Calculated properties

Ru (P63/mmc), Hf on Ru's site at the coherent twin boundary on (10-11) by r2SCAN -> Bader charge of Hf (on the tighter site in the fault plane) 1.56 e, distance from Hf to its nearest atom (on the tighter site in the fault plane) 2.593 Å, Bader charge of Hf (far from the fault) 1.61 e, distance from Hf to its nearest atom (far from the fault) 2.705 Å, relaxation volume (far from the fault) 6.3 Å³
ordered Hf0.5Zr0.5O2 (Pc), complex formed by a La substitutional on Zr and an O monovacancy (La_Zr–V_O), polar orthorhombic phase, Hf and Zr in alternate (001) planes, charge -3, on the O site with 2 Zr at 2.04 to 2.16 Å and 1 Hf at 2.13 Å, atom: Hf with 6 O at 2.05 to 2.51 Å, 2.0 Å from the defect by r2SCAN (remark: the vacancy's electrons may be shared out unevenly) -> Bader charge of Hf (ground state) 1.83 e, change in the Bader charge of Hf (from the perfect crystal) -0.83 e
amorphous InGaZnO4 with 6.9 OH per nm², Hf atom (in C6H16HfN2; bonded to 2 N, and to 3 O of the surface) of the adsorbed product of the step O-H* + O-Hf(NEtMe)3* → (O)2Hf(NEtMe)2* + HNEtMe (earlier: Hf(NEtMe)4 binds at O-H and loses NEtMe as HNEtMe), coverage 0.86 per nm² by r²SCAN on r²SCAN+rVV10 geometries (remark: one small patch, and a learned potential made the glass; the surface is metastable, as it has a lower form; the product may have lower forms) -> Bader charge of Hf (ground state) 2.43 e, Bader charge of Hf (with the core hole, counting its charge) 2.50 e, adsorbate's gain of Bader electrons with the core hole (which overstates the charge transfer) 0.52
VN (P-6m2), Hf substitutional on vanadium (Hf_V) by r2SCAN -> Bader charge of Hf 1.96 e, magnetic moment of Hf 0 μB, relaxation volume 7.5 Å³, shortest Hf-N distance 2.13 Å, shortest Hf-V distance 2.68 Å
isolated Hf atom on defective free-standing ML 1H-MoTe2 (one V_Te, upper Te sublayer), adsorbed from above by r²SCAN+rVV10 -> Bader charge of Hf 1.17 e, Hirshfeld moment of Hf 0.00 μB, net spin moment 0.0 μB, shortest Hf-Mo distance 2.70 Å
bare monoclinic HfO2(001), surface Hf atom (bonded to 5 O, and to F of the adsorbate; 0.9 Å below the adsorbate-free surface's top heavy atom; one of 3 alike) beside reacted ClF3 (split into ClF (on O) and 2 × F (on Hf)), coverage 0.95 per nm² by r²SCAN on r²SCAN+rVV10 geometries (remark: the surface is metastable, as it has a lower form; other products may be lower) -> Bader charge of Hf (ground state) 2.64 e, Bader charge of Hf (with the core hole, counting its charge) 2.79 e, range of the initial-state Hf 4f7/2 shifts over the like atoms (highest less lowest) 0.31 eV
MoP (P-6m2), Hf substitutional on Mo (Hf_Mo) by r2SCAN -> Bader charge of Hf 1.63 e, magnetic moment of Hf 0 μB, relaxation volume 6.4 Å³, shortest Hf-P distance 2.53 Å, shortest Hf-Mo distance 3.20 Å
RuSi (Pm-3m), Hf substitutional on Ru (Hf_Ru) by r2SCAN -> Bader charge of Hf 1.33 e, magnetic moment of Hf 0 μB, relaxation volume 9.9 Å³, shortest Hf-Si distance 2.62 Å, shortest Hf-Ru distance 2.95 Å
Mo(110)/monoclinic HfO2(010)/Mo(110) with an excess of 5.6 O atoms nm⁻², Hf atom (bonded to 7 O at 1.98 to 2.31 Å; bonded to the added O; 2.7 Å into the monoclinic HfO2(010) from the electrode's outer plane) at interstitial O (1.5 Å outside the electrode's outer plane) in a stack by r2SCAN (remark: one small model of the interface) -> Bader charge of Hf (ground state) 2.67 e, gain of electrons on the atom with a core hole (in the bands within about 1 eV of the Fermi level) 0.38
single Hf atom on free-standing ML h-BN with an N-rich 5-7 tilt grain boundary (N-N bonds, misorientation 21.8°), as-landed position, atom supplied from below by r²SCAN+rVV10 -> Bader charge of Hf 0.68 e, Hirshfeld moment of Hf 0.11 μB, net spin moment 0.0 μB, shortest Hf-B distance 2.32 Å, shortest Hf-N distance 2.33 Å
IrAl (Pm-3m), Hf diffusion via vacancies, initial configuration Hf on Ir site plus V(Ir), ground-state pair has Hf shifted to the Al site by r2SCAN -> Bader charge of Hf (in the lowest state) 1.73 e, magnetic moment of Hf (in the lowest state) 0 μB, relaxation volume (in the lowest state) 5.1 Å³, shortest Hf-Ir distance (in the lowest state) 2.61 Å, shortest Hf-Al distance (in the lowest state) 2.76 Å
(2×2) adatom and rest-atom reconstruction of bare Si(111), Hf atom (bonded to 4 Cl, and to Si of the surface) of intact adsorbed HfCl4, adsorbed at an areal density of 0.65/nm² by r²SCAN on r²SCAN+rVV10 geometries (remark: the real surface's full reconstruction is left out; partly dissociated, with a bond stretched by over 18%; at best metastable, as a reacted form is lower) -> Bader charge of Hf (ground state) 2.15 e
one Hf atom on free-standing monolayer 1H-WSe2 with a vacancy of one W and three of its Se neighbours (cut from the upper face), where it lands from below by r²SCAN+rVV10 -> Bader charge of Hf 1.60 e, Hirshfeld moment of Hf 0.24 μB, net spin moment 2 μB, shortest Hf-Se distance 2.58 Å, shortest Hf-W distance 3.11 Å
hydroxylated monoclinic ZrO2(-111), with 4.5 bridging OH per nm², Hf atom (in C4H13HfN2O; bonded to 2 N and O, and to 2 O of the surface) of the adsorbed product of the step O-Hf(NMe2)3* + H2O → O-Hf(NMe2)2(OH)* + HNMe2 (earlier: Hf(NMe2)4 binds at O-H and loses NMe2 as HNMe2), coverage 0.75 per nm² by r²SCAN on r²SCAN+rVV10 geometries (remark: the product may have lower forms) -> Bader charge of Hf (ground state) 2.46 e, Bader charge of Hf (with the core hole, counting its charge) 2.53 e, adsorbate's gain of Bader electrons with the core hole (which overstates the charge transfer) 0.40
Au (Fm-3m), Hf at a substitutional site (Hf_Au) by r2SCAN -> Bader charge of Hf 2.00 e, magnetic moment of Hf 0 μB, relaxation volume 2.9 Å³, shortest Hf-Au distance 2.89 Å
clean (11-20) surface of the 4H polytype of SiC, Hf atom (bonded to 4 N, and to C of the surface) of intact adsorbed Hf(NMe2)4, adsorbed at an areal density of 0.93/nm² by r²SCAN on r²SCAN+rVV10 geometries (remark: partly dissociated, with a bond stretched by over 18%) -> Bader charge of Hf (ground state) 2.32 e
RuAl (Pm-3m), Hf migration by the vacancy mechanism, starting from Hf on Ru's site and a vacancy of Ru, whose lowest pair has Hf moved to Al's site by r2SCAN -> Bader charge of Hf (at the transition state) 1.31 e, magnetic moment of Hf (at the transition state) 0 μB, relaxation volume (at the transition state) 12.4 Å³, shortest Hf-Al distance (at the transition state) 2.78 Å, shortest Hf-Ru distance (at the transition state) 2.80 Å
Ni2Si (Pnma), Hf migration by the vacancy mechanism, on Ni's site, paired with a vacancy of Ni, axes b < a < c by r2SCAN -> Bader charge of Hf (in the lowest state) 1.63 e, magnetic moment of Hf (in the lowest state) 0 μB, relaxation volume (in the lowest state) 7.5 Å³, shortest Hf-Ni distance (in the lowest state) 2.60 Å, shortest Hf-Si distance (in the lowest state) 2.62 Å